With BLYP, we obtain for BaCaSr2Zr4O12 (Imm2) (remark: doubtful: it includes the strain energy of another functional's geometry) a mixing enthalpy with respect to Amm2 BaSrZr2O6 and Amm2 CaSrZr2O6 of 3.340 meV/atom.